According to r2SCAN+U+rVV10, TiTaF<sub>7</sub> in P2<sub>1</sub>, no. 4 has a magnetic moment per atom of 0.0 μB per atom. At the r2SCAN+U level, CrV3O6 in Ia-3 (remark: the magnetic order is undecided) shows a magnetic moment per atom of 0.0 μB per atom. At the r2SCAN meta-GGA level, MgGaNOF<sub>6</sub> in Ima2, no. 46 shows a magnetic moment per atom of 0.0 μB per atom. At the r2SCAN+rVV10 level, LiAlHO in P3, no. 143 shows a magnetic moment per atom of 0.0 μB per atom. According to r2SCAN+rVV10, CrP<sub>2</sub>N<sub>5</sub> in P4/nmm, no. 129 has a magnetic moment per atom of 0.0 μB per atom. At the r2SCAN meta-GGA level, HfFeZn<sub>2</sub> in Pnma, no. 62 (remark: the magnetic order is undecided) shows a magnetic moment per atom of 0.0 μB per atom. At the r2SCAN meta-GGA level, SrSnNbN3 in I4mm shows a magnetic moment per atom of 0.0 μB per atom. At the r2SCAN meta-GGA level, Th4ScCoPd14 in C2/m (remark: the magnetic order is undecided) shows a magnetic moment per atom of 0.0 μB per atom.